{"compound": "tetragonal InGa2Te4 (101) surface", "space_group": "I-42m, no. 121", "system": "16.3 Å thin film", "method": "r²SCAN", "mean distance to the nearest neighbour [Å]": 2.665, "distance between the film's outermost nuclei [Å]": 15.23, "shortest distance between two atoms [Å]": 2.612}